Simulation summary

OH⁻ attack on an Y(OH)F(H2O)-OY(OH)2(H2O) cluster representing Y2O3 with Y–O bond rupture in aqueous medium (hydrolysis reaction, 3 additional explicit waters, etchant concentration 1 mol/L) was studied in PBE0-D3(BJ)/SMD//B3LYP-D4 (remark: this method missed its lab check; includes the metal's uptake of water; the metal may hold too few waters; forms with a further bridge, which can be much lower, were left out), where its ΔG‡ (Y–O cleavage, 25 °C, vs. separated reactants) equals -32.5 kJ/mol and its ΔG_PC relative to isolated reactants (T = 25 °C) equals -39.1 kJ/mol.
WO2(OH)–OWO2OH + H3O⁺(aq) (W–O acid hydrolysis, WO3 cluster model) (hydrolysis reaction, 4 additional explicit waters, etchant concentration 1 mol/L) was studied in PBE0-D3(BJ)/SMD//B3LYP-D4 (remark: this method missed its lab check; the vibrations don't confirm a saddle; includes the metal's uptake of water; the metal may hold too few waters; forms with a further bridge, which can be much lower, were left out), where its ΔG‡ (W–O cleavage, 25 °C, vs. separated reactants) equals 26.4 kJ/mol.
Within PBE0-D3(BJ)/SMD//B3LYP-D4, OH⁻ attack on a WO2(OH)-OWO2OH cluster representing WO3 with W–O bond rupture in aqueous medium (hydrolysis reaction, 4 additional explicit waters, etchant concentration 1 mol/L) (remark: this method missed its lab check; includes the metal's uptake of water; the metal may hold too few waters; forms with a further bridge, which can be much lower, were left out) is found to have a ΔG‡ (W–O cleavage, 25 °C, vs. separated reactants) of -72.4 kJ/mol.
Within DLPNO-CCSD(T)/CBS//B3LYP-D4 plus ωB97M-V/SMD solvation, Si(SiH3)3-Br + OH⁻ (Si-Br cleavage in water, cluster model of halogen-etched Si) (cluster-continuum, 1 added explicit waters, etchant at 1 M, direct pathway without adduct intermediate) (remark: this method missed its lab check; no saddle was found, so a constrained structure stands in for it; in ωB97M-V/SMD it lies below a neighboring minimum, so is no barrier from that side; with so few waters the separated reactants lie too high, so the etchant seems too reactive) is found to have a G(TS) − G(separated reactants) at 25 °C for forming Si-O, breaking Si-Br and transferring H of 31.6 kJ/mol.
the aqueous oxidation of the Si-Ge bond of Si(GeH3)3-GeH3 (a cluster model of SiGe) by H2SO5 (3 further explicit waters, etchant at 1 mol/L, its parts already together, one-step oxidation) was studied in ωB97M-V/SMD//B3LYP-D4 (remark: this method missed its lab check; probably too high, as this functional overestimates saddles with a long O-O bond), where its Gibbs energy barrier ΔG‡ from separated reactants, new Si-O and Ge-O bonds, cleaved Si-Ge and O-O bonds and 2 H transfers, 25 °C equals 140.2 kJ/mol.
Within LC-ωPBE-D3(BJ)/SMD//B3LYP-D4, the Ge-Si oxidation reaction of GeH(SiH3)2-SiH3 (a molecular model of SiGe) with aqueous peroxyacetic acid (concerted oxidation with 3 additional explicit waters, etchant concentration 1 mol L⁻¹) (remark: this method missed its lab check) is found to have a Gibbs energy barrier ΔG‡ from separated reactants, new Ge-O and Si-O bonds, cleaved Ge-Si and O-O bonds and 4 H transfers, 25 °C of 123.0 kJ/mol.
neutral hydrolysis in water of the Hf–O bond in the Hf silicate cluster model HfF3–OSi(OH)3 (pure-water hydrolysis, 3 explicit water molecules added) was studied in r2SCAN-D4/SMD//B3LYP-D4 (remark: this method missed its lab check; includes the metal's uptake of water; the metal may hold too few waters; forms with a further bridge, which can be much lower, were left out), where its ΔG‡ (Hf–O cleavage, 25 °C, vs. separated reactants) equals -33.9 kJ/mol.
the Ge-Sn oxidation reaction of GeH2(OH)-SnH3 (a molecular model of GeSn) with aqueous peroxyacetic acid (concerted oxidation with 3 additional explicit waters, etchant concentration 1 mol L⁻¹) was studied in LC-ωPBE-D3(BJ)/SMD//B3LYP-D4 (remark: this method missed its lab check), where its Gibbs energy of the transition state relative to the separated reactants (Ge-O forms, Sn-O forms, Ge-Sn breaks, O-O breaks and H transfer, 25 °C) equals 132.5 kJ/mol.
the aqueous cleavage of the Ti-O bond of TiF3-OTi(OH)3 (a cluster model of TiO2) by OH⁻ (3 further explicit waters, etchant at 1 mol/L, hydrolysis) was studied in ωB97M-V/C-PCM//B3LYP-D4 (remark: this method missed its lab check; no saddle was found, so a constrained structure stands in for it; includes the metal's uptake of water; the metal may hold too few waters; forms with a further bridge, which can be much lower, were left out), where its ΔG‡ (Ti–O cleavage, 25 °C, vs. separated reactants) equals -72.8 kJ/mol.
Within LC-ωPBE-D3(BJ)/SMD//B3LYP-D4, W-O bond breaking by H2O, with assistance from NH3, in the water-solvated WO2(OH)-OWO2OH cluster model of WO3 (hydrolysis reaction, 3 additional explicit waters, etchant concentration 1 mol/L) (remark: this method missed its lab check; the vibrations don't confirm a saddle; includes the metal's uptake of water; the metal may hold too few waters; forms with a further bridge, which can be much lower, were left out) is found to have a ΔG‡ (W–O cleavage, 25 °C, vs. separated reactants) of -42.9 kJ/mol.
Ge–H bond oxidation in Ge(GeH3)2(OH)-H (Ge cluster model) by aqueous HO2⁻ (concerted oxidation with 3 additional explicit waters, etchant concentration 1 mol L⁻¹) was studied in ωB97M-V/C-PCM//B3LYP-D4 (remark: this method missed its lab check; probably too high, as this functional overestimates saddles with a long O-O bond), where its relative Gibbs energy of the TS referenced to separated reactants (Ge-O forms, H-O forms, Ge-H breaks, O-O breaks, H transfers, 25 °C) equals 109.0 kJ/mol.